DFT results

With ωB97M-V//ωB97X-D3(BJ), we obtain for the gas-phase dissociative electron attachment e⁻ + SiMe3Et → SiMe3⁻ + C2H5 (remark: not checked against measurements) a thermochemical threshold at 0 K of 2.91 eV.